Within HSE06 hybrid DFT, orthorhombic LuSi in Cmcm, #63 (fixed HfSi cell) is found to have a density of electronic states g(E) within roughly 0.2 eV on either side of the Fermi level of 0.417 states/eV per atom. Within rMS-RPBEl, cubic TiRh<sub>3</sub> in Pm-3m, #221 (ε_[001] = -3%, uniaxial) is found to have a density of electronic states g(E) within roughly 0.2 eV on either side of the Fermi level of 0.859 states/eV per atom, a mean Fermi speed of 4.162 10⁵ m/s, an E<sub>strained</sub> − E<sub>unstrained</sub> of 10.23 meV atom⁻¹ and a σ<sub>uniaxial</sub> (tensile > 0) of -7.485 GPa. monoclinic MoAg in P2<sub>1</sub>/m, #11 was studied in DFT (PBEsol), where its density of electronic states g(E) within roughly 0.2 eV on either side of the Fermi level equals 0.531 states/eV per atom, its Voigt–Reuss–Hill shear modulus equals 67.38 GPa, its polycrystalline Young's modulus (Hill) equals 179.7 GPa, its orientationally averaged unscreened plasma frequency equals 5.142 eV, its directionally averaged resistivity–mean free path product equals 10.78 10⁻¹⁶ Ω m² and its ν<sub>H</sub> equals 0.333. Within DFT-LDA, YScAg4 in C2/m is found to have a density of electronic states g(E) within roughly 0.2 eV on either side of the Fermi level of 0.399 states/eV per atom. Within TM, Y4InAl in P-6m2 (on the lattice of Sc4InAl) is found to have a density of electronic states g(E) within roughly 0.2 eV on either side of the Fermi level of 1.296 states/eV per atom. Within DFT (PBEsol), TiMo4 in R-3m is found to have a density of electronic states g(E) within roughly 0.2 eV on either side of the Fermi level of 0.536 states/eV per atom. hexagonal HfCuSn in P6<sub>3</sub>mc, #186 was studied in DFT-LDA, where its density of electronic states g(E) within roughly 0.2 eV on either side of the Fermi level equals 0.394 states/eV per atom. Within MS1, trigonal NbMoSe<sub>3</sub>Te in P3m1, #156 is found to have a density of electronic states g(E) within roughly 0.2 eV on either side of the Fermi level of 0.503 states/eV per atom. Cu2SnTe3 in Imm2 (-1.6% biaxial strain in the (001) plane) was studied in PBEsol+D3, where its density of electronic states g(E) within roughly 0.2 eV on either side of the Fermi level equals 0.148 states/eV per atom. orthorhombic CdPtSn<sub>2</sub>O<sub>6</sub> in Cmmm, #65 (ε_[001] = +1.5%, uniaxial) was studied in BLYP, where its density of electronic states g(E) within roughly 0.2 eV on either side of the Fermi level equals 0.109 states/eV per atom, its E<sub>strained</sub> − E<sub>unstrained</sub> equals 1.651 meV atom⁻¹ and its σ<sub>uniaxial</sub> (tensile > 0) equals 2.563 GPa. Ta2CB in P-3m1 (on the lattice of Ta2CN) was studied in DFT (PBEsol), where its density of electronic states g(E) within roughly 0.2 eV on either side of the Fermi level equals 0.737 states/eV per atom. Within HSE06 hybrid DFT, rhombohedral Ga<sub>4</sub>NAs<sub>2</sub>P in R3m, #160 is found to have a density of electronic states g(E) within roughly 0.2 eV on either side of the Fermi level of 0.039 states/eV per atom. Within LDA+SOC, hexagonal Ru<sub>5</sub>Al in P-62m, #189 is found to have a density of electronic states g(E) within roughly 0.2 eV on either side of the Fermi level of 1.266 states/eV per atom. hexagonal Ta<sub>4</sub>VN<sub>5</sub> in P-6m2, #187 was studied in DFT (PBEsol), where its density of electronic states g(E) within roughly 0.2 eV on either side of the Fermi level equals 0.059 states/eV per atom, its Voigt–Reuss–Hill shear modulus equals 255.2 GPa, its polycrystalline Young's modulus (Hill) equals 618.2 GPa, its second-order elastic constant C<sub>11</sub> equals 665.6 GPa, its second-order elastic constant C<sub>12</sub> equals 204.5 GPa and its second-order elastic constant C<sub>13</sub> equals 153.9 GPa. Within HSE06+D3(BJ), monoclinic Pt<sub>2</sub>S<sub>2</sub>SeTe in Pm, #6 (+2.25% shear, axes [010] and [100]) is found to have a density of electronic states g(E) within roughly 0.2 eV on either side of the Fermi level of 0.116 states/eV per atom, an E<sub>strained</sub> − E<sub>unstrained</sub> of 2.020 meV atom⁻¹ and a shear stress component of 1.518 GPa. tetragonal ScPdCuGe<sub>2</sub> in I-4m2, #119 ((001)-plane biaxial strain: -3.6%, cell clamped out of plane) was studied in HSE06 hybrid DFT, where its density of electronic states g(E) within roughly 0.2 eV on either side of the Fermi level equals 0.276 states/eV per atom, its E<sub>strained</sub> − E<sub>unstrained</sub> equals 34.92 meV atom⁻¹ and its mean in-plane stress σ<sub>∥</sub> (positive = tensile) equals -10.46 GPa.